Calculated properties

r²SCAN run on Ga3AlP4 [P-43m], Br on P's site, an ordered alloy finished: Bader charge of the Br atom (defect charge +2) = -0.66 e, Bader charge of the Br atom (defect charge +1) = -0.71 e, Bader charge of the Br atom (defect charge 0) = -0.74 e
HSE06 run on bromellite (BeO), bromine interstitial, in the lowest form on its migration path (remark: a rival form or path lies close; not checked against measurements) finished: relaxation volume (charge +1, Fermi level at the valence band top) = 26.1 Å³, relaxation volume (charge +1, Fermi level at the conduction band bottom) = 34.1 Å³
rev-vdW-DF2 run on α-cristobalite SiO2(101) surface with 4.9 single silanol groups per nm², band of the antisymmetric Si-Cl stretch of Cl bonded to Si (2 modes per cell) at the reacting site after the step O-SiMe3* + SiCl4 → O-SiCl3* + SiMe3Cl (earlier: SiMe3(NMe2) binds at O-H and loses NMe2 as HNMe2), 1.6 nm² cell (remark: not checked against measurements; the product may have lower forms) finished: infrared intensity (per cell, field normal to the surface) = 0.2 km/mol
DD-RSH-CAM run on Al7BN8 [Cm, No. 8], ruthenium atom occupying an aluminum lattice site, an ordered alloy, on the 4b site with 4 N neighbours at a mean 1.90 Å (remark: less sure for a partly filled d or f shell) finished: transition level above valence band (+3/+2) = 0.98 eV, transition level below conduction band (+3/+2) = 4.92 eV, transition level above valence band (+2/+1) = 1.88 eV, transition level below conduction band (+2/+1) = 4.01 eV, transition level above valence band (+1/0) = 2.72 eV, transition level below conduction band (+1/0) = 3.17 eV
a mean-field microkinetic model on r2SCAN+rVV10//rev-vdW-DF2 (worse than guessing on published processes) run on three-step thermal ALD of Co on the Co(0001) surface with sequential Co(CO)3(NO), O2 and CH3OH exposures, doses: 10 Pa for 2 s then 100 Pa for 10 s then 100 Pa for 10 s, with 5 s purges (remark: this model missed its lab check; the model has no sink for the precursor's carbon, so any that stays limits growth; no growth of Co, with solid Co3O4 favoured; that may be false, as this functional puts deposition too far uphill) finished: net Co growth per cycle (100 °C) = 0.0098 atoms/nm²
r²SCAN run on In-Zn-O in the amorphous phase (In:Zn at. ratio 1:2), In atom (bonded to 4 O and 1 H; to 5 O without the defect; 1.95 Å from the defect) at an O vacancy holding two H (charge +2; as one H on metal and a hydroxyl; the missing O was bonded to 2 In and 2 Zn; nearest metals Zn at 1.9 Å, In at 2.4 Å, Zn at 2.7 Å, In at 2.7 Å and Zn at 3.1 Å) (remark: such values missed their lab check, which had only other elements; a learned potential made the glass) finished: quadrupole coupling C_Q of ¹¹⁵In = 269 MHz, field-gradient asymmetry η = 0.81
HSE06 run on zinc-blende GaAs [F-43m, No. 216], defect pair of a hydrogen interstitial and a magnesium atom occupying a gallium lattice site, in its lowest form at each charge (remark: the pair may not be bound; it may have changed its form) finished: transition level above the valence band top at -2% biaxial strain in the (001) plane in the most favourable orientation (0/-2) = 1.209 eV
LAK on r2SCAN geometries run on amorphous oxide with a metal composition of In:Ga:Zn = 2:1:3, Zn atom (neighbours O at 1.95, 1.98 and 2.02 Å; H at 1.75 Å; nearest metal Zn at 3.11 Å; 1.75 Å from the defect) at interstitial H (charge -1; as H on metal; nearest metals Zn at 1.7 Å, In at 1.9 Å, Zn at 2.9 Å, Zn at 3.4 Å and Ga at 3.5 Å) (remark: such values missed their lab check; a learned potential made the glass; usually not the lowest form at this charge; includes a lasting rearrangement of the glass) finished: quadrupole coupling C_Q of ⁶⁷Zn = 14.4 MHz, field-gradient asymmetry η = 0.74
DD-PBE0 on r2SCAN geometries run on added Ti atom in a-Al3O3N, charge 0, mean over cells' lowest sites (remark: not checked against measurements; a learned potential made the glass) finished: solution energy (against a free Ti atom) = -2.47 eV
r²SCAN run on In-Zn-O in the amorphous phase (In:Zn at. ratio 1:5), O atom (bonded to 5 Zn; to 4 Zn without the defect; 3.28 Å from the defect) at interstitial H (charge -1; as a hydroxyl; nearest metals Zn at 2.4 Å, Zn at 2.4 Å, Zn at 2.7 Å, Zn at 2.7 Å and Zn at 3.0 Å) (remark: such values missed their lab check; a learned potential made the glass; it may ionize in a larger cell; metals trap two of the electrons, and in HSE06 such forms are almost never as stable as charge +1; includes a lasting rearrangement of the glass) finished: quadrupole coupling C_Q of ¹⁷O = -2.04 MHz, field-gradient asymmetry η = 0.79
r²SCAN run on amorphous Ga2O3, Ga atom (bonded to 4 O; 2.57 Å from the defect) at interstitial H (charge +1; as a hydroxyl; nearest metals Ga at 2.4 Å, Ga at 2.4 Å, Ga at 2.5 Å, Ga at 2.5 Å and Ga at 2.6 Å) (remark: not checked against measurements; a learned potential made the glass; without the cell's charged background, about 0.2 eV higher per unit of positive charge; with the core hole its sign may differ) finished: initial-state Ga 1s binding-energy shift (relative to its element's mean in the defect-free film) = -0.01 eV, initial-state Ga 1s binding-energy shift (relative to the same atom without the defect) = 0.28 eV
GGA-PBEsol run on rock salt ZnO with Ca on 16.7% of the cation sites, stress-free, one quasi-random Zn40Ca8O48 cell (remark: not checked against measurements) finished: lattice constant a = 4.352 Å
one-shot HSE06 on r2SCAN+rVV10 orbitals and geometries run on free-standing rutile (P42/mnm) TiO2(110) slab with 6 cation layers, 2×1 cell, bare, doped with 2 Nd for Ti and 1 O vacancy per 38 Å² cell, dopants in the outermost cation layer (remark: not checked against measurements) finished: solution energy (taking up hexagonal Nd2O3 and giving off rutile TiO2) = 0.263 eV per Nd
ωB97M-V//ωB97X-D3(BJ) run on prereaction complex for gas-phase formation of Sn(CH3O)3Cl and HCl from Sn(CH3O)2Cl2 and CH3OH by protonolysis, singlet (remark: not checked against measurements) finished: enthalpy at 298 K relative to the separated reactants = -57.9 kJ/mol
r2SCAN with a full core hole run on amorphous InGaZnO4 quenched at 3 K/ps, O atom (neighbours Ga at 1.82 Å (which has 4 O), Zn at 2.03 Å (4 O), In at 2.10 Å (6 O)), defect-free, quenched sample 5, 1 eV broadening, energy scale calibrated to ZnO's measured peak (remark: not checked against measurements; a learned potential made the glass) finished: peak cross-section of the O K-edge absorption (1st of 2 peaks) = 1.09 Mb, peak cross-section of the O K-edge absorption (2nd of 2 peaks) = 0.84 Mb
LDA run on vacancy-compensated Tm-doped Pca2₁ Hf0.5Zr0.5O2, Tm on 6.25% of cation sites and vacancies on 1.56% of O sites, stress-free, one quasi-random Hf15Zr15Tm2O63 cell, uniform polarization reversal with the polar and spacer layers swapping roles (remark: the same calculation in r2SCAN+rVV10 missed its lab check; real films switch at far lower fields) finished: intrinsic coercive field from the path's steepest slope (forward) = 9.4 MV/cm, intrinsic coercive field from the path's steepest slope (backward) = 8.6 MV/cm
HSE06-D3(BJ)//r2SCAN+rVV10 run on 4H-polytype SiC(000-1) with one H atom bonded to each outermost C, etch step (*Si)3CH + Br(g) → (*Si)3C• + HBr(g) (Br• taking H), 0.98 nm² cell (remark: not checked against measurements; on the hexagonally stacked one of this polytype's two terraces; without the halogen atom's spin-orbit coupling) finished: reaction energy (from the separated reactants to the separated products) = 0.50 eV
r²SCAN run on Ta [Im-3m, No. 229], one helium atom captured by a single vacancy, vacancies in equilibrium, under 1 bar of He, if no compound forms (remark: not checked against measurements) finished: log10 of the solubility in He atoms per host atom (100 °C) = -72.7, log10 of the solubility in He atoms per host atom (400 °C) = -42.7, log10 of the solubility in He atoms per host atom (800 °C) = -28.7
PBEsol on rescaled r2SCAN geometries run on Pt2Si [I4/mmm, No. 139], freestanding NW (wire axis ∥ [110], D = 0.8 nm), 18 atoms per repeat, as Pt12Si6 (remark: not checked against measurements) finished: excess energy over the bulk crystal (0 K) = 0.932 eV/atom, excess energy per nominal surface area (0 K) = 1.94 J/m²
optB88-vdW//rev-vdW-DF2 run on the reaction SiH2Cl2* → SiHCl2* + H* on Ru/Si-terminated CsCl-type RuSi(110) precovered with 14.4 Si per nm², 0.97 nm² cell (remark: the same calculation in rev-vdW-DF2 missed its lab check on clean surfaces' barriers) finished: activation barrier from the adsorbed reactant = 0.77 eV, energy of the transition state relative to the gas-phase reactant = 0.30 eV
HSE06 run on α-Al2O3 [R-3c], Ge on Al's site next to Mg on Al's site, in its lowest form at each charge (remark: the supercell may bias an open shell's anisotropy; not checked against measurements) finished: slope of the formation energy with tensile biaxial strain in the (001) plane (charge +1, Fermi level at the valence band top) = -88 meV/%, slope of the formation energy with tensile strain under uniaxial stress along [100] (charge +1, Fermi level at the valence band top, minimum over orientations) = -46 meV/%, slope of the formation energy with tensile strain under uniaxial stress along [100] (charge +1, Fermi level at the valence band top, maximum over orientations) = -3 meV/%
rev-vdW-DF2 run on dissociation of adsorbed BH2I into adsorbed BH2 and I on Mo(111) (remark: this method missed its lab check; no saddle was found on the path) finished: energy of the proposed path's top above the adsorbed reactant = 0.04 eV
r2SCAN on r2SCAN+rVV10 geometries run on unsupported (001) nanosheet comprising 6 cationic layers of m-ZrO2 (P21/c), 2×1 cell, bare, doped with 1 La for Zr and 1 F for O per 54 Å² cell, dopants in the outermost cation layer (remark: not checked against measurements) finished: solution energy (taking up hexagonal La2O3 and HF and giving off monoclinic ZrO2 and H2O) = -2.530 eV per La, change on doping in the vacuum-level step (face near the dopants minus far face) = -1.46 eV
PBEsol on r2SCAN geometries run on Al3Ti [I4/mmm, No. 139], manganese diffusion via vacancies, starting from Mn on Al's site and a vacancy of Al, whose lowest pair has Mn moved to Ti's site (remark: not checked against measurements; a lower, disordered structure isn't counted; an upper bound; activation energies built on it missed their lab check) finished: migration barrier (within the (001) plane) = 0.97 eV, upper bound on the migration barrier (in all three dimensions) = 1.46 eV, top of the highest hop in which the guest moves (above the lowest guest-vacancy pair) = 0.88 eV